Simulation summary

## CaInNSr2 (P4/mmm, #123)
r2SCAN+rVV10 results
normalized volume derivative of the magnetic moment, (V/M)(dM/dV): 0.06
B: 45.4 GPa

## AgCuIrO4 (Imma, #74)
r²SCAN results
normalized volume derivative of the magnetic moment, (V/M)(dM/dV): 1.28
B: 122 GPa

## Co3FeN (Pm-3m, #221)
r²SCAN results
normalized volume derivative of the magnetic moment, (V/M)(dM/dV): 0.43
B: 232 GPa

## BaO6RuSr2 (P21/c, #14)
r²SCAN results
normalized volume derivative of the magnetic moment, (V/M)(dM/dV): 0.21
B: 94.8 GPa

## HfMn4V (R3m, #160)
r²SCAN results
normalized volume derivative of the magnetic moment, (V/M)(dM/dV): 1.57
B: 72.1 GPa

## CoCuIn2Ir2Ti2 (P-4m2, #115)
r²SCAN results
normalized volume derivative of the magnetic moment, (V/M)(dM/dV): 0.81
B: 181 GPa

## CaScCr2O8 (I-4m2)
r2SCAN+U results
normalized volume derivative of the magnetic moment, (V/M)(dM/dV): 0.32
B: 125 GPa

## S2TeV (P2/m, #10)
r2SCAN+rVV10 results
normalized volume derivative of the magnetic moment, (V/M)(dM/dV): 2.27
B: 23.1 GPa